Calculated properties

Q: What does r²SCAN ΔSCF on r²SCAN+rVV10 geometries give for a C atom (bonded to 3 H and C) of intact adsorbed butanal on 0.25 ML O(hcp)/Ru(0001)-(2×2) (surface coverage 0.99 nm⁻²) (remark: not checked against measurements)?
A: The core-level C 1s binding-energy shift (relative to C bonded to 3 H and C in gaseous butanal, after adding the adsorbate-free surface's work function) is -1.05 eV, the initial-state part of the C 1s shift (relative to C bonded to 3 H and C in gaseous butanal, after adding the adsorbate-free surface's work function) is 0.76 eV and the final-state (screening) part of the C 1s shift (relative to C bonded to 3 H and C in gaseous butanal, after adding the adsorbate-free surface's work function) is -1.81 eV.